Calculated properties

Compound	Case	Theory	Remark	Electromechanical coupling factor kt² [%]
wurtzite ZnS doped with 25% Mg on the cation sites	fully relaxed, single Zn36Mg12S48 SQS	r²SCAN	not checked against measurements	0.9
wurtzite ZnO with Sn on 2.08% of the cation sites and compensating vacancies on 2.08% of the cation sites	stress-free, one quasi-random Zn46SnO48 cell	HSE06	not checked against measurements	9.4